Calculated properties

## InGa4AlN6 (space group P3m1), neutral aluminum antisite on the gallium site (site 1 of 4), 36-atom supercell, referenced to the pure elements
PBEsol results
E_form: -1.72 eV

## YGe2SbTe5 (space group P3m1), neutral missing tellurium atom (next to 3 Ge and 3 Sb), 36-atom supercell, referenced to the pure elements
LDA results
remark: doubtful: it includes the strain energy of another functional's geometry
E_form: 2.49 eV

## Sn6As3I2Cl (space group C2/m), neutral iodine antisite on the arsenic site (site 2 of 2), 36-atom supercell, referenced to the pure elements
PBE results
E_form: 0.45 eV

## In2PSb (space group P3m1), neutral antimony antisite on the indium site (next to 1 P and 3 Sb), 36-atom supercell, referenced to the pure elements
PET-OMat-S+D3(BJ) (machine-learned potential) results
E_form: 1.15 eV